Formula  Symmetry  Method  Volume per atom [Å³/atom]
RhPd  R-3m, no. 166  DFT-PBEsol  14.0